Computed values

Formula & Space group & Case & Method & Remark & Average DOS within approximately ±0.4 eV of the Fermi level [states/eV per atom] \\
\hline
A15 AuNb$_3$ & - & germanium atom occupying a gold lattice site, 1/8 substitution & GAM & - & 1.158 \\
Pd$_3$Al intermetallic & P4/mbm & gallium atom occupying an aluminum lattice site, 1/8 substitution & r²SCAN+SOC & - & 0.545 \\
SrIr6SiAs3 & P-6m2 & neutral Ir-on-As antisite, 33-atom cell & r2SCAN meta-GGA & - & 0.494 \\
YScZn$_6$ intermetallic & P4/mmm & copper atom occupying a zinc lattice site (next to 8 Zn), 1/24 substitution & HSE06 hybrid DFT & - & 0.246 \\
lanthanum rhodium aluminum germanide La$_2$Rh$_4$AlGe$_3$ & P$\bar{4}$m2 & - & r²SCAN+SOC & - & 0.603 \\
Au$_9$CuIn$_2$ intermetallic & P4/mmm & neutral indium-on-gold antisite (site 4 of 4), supercell size: 24 atoms & r²SCAN+SOC & doubtful & 0.329 \\
Ni$_3$GeSe$_4$ & I$\bar{4}$2m & neutral vacant nickel site (site 2 of 2), supercell size: 32 atoms & r2SCAN meta-GGA & - & 0.801 \\
Sc$_3$Pd$_2$NiSn$_3$ intermetallic & P$\bar{6}$2m & - & r2SCAN meta-GGA & - & 0.347 \\
CaZnIn intermetallic & Pnma & cadmium atom occupying an indium lattice site, 1/8 substitution & r2SCAN meta-GGA & - & 0.393 \\
β-AuTi$_3$ & - & manganese atom occupying a titanium lattice site, 1/24 substitution & HSE06 hybrid DFT & doubtful: the cells may be in different spin or electronic states, so their differences needn't come from the stated change & 0.462 \\
tantalum niobium carbide TaNbC$_2$ & R$\bar{3}$m & nitrogen atom occupying a carbon lattice site (next to 6 Ta), 25% N doping & WC & - & 0.335 \\
VW$_3$S$_7$Te & P1 & antimony atom occupying a tungsten lattice site (next to 6 S), 1/6 substitution & optB88-vdW & - & 0.267 \\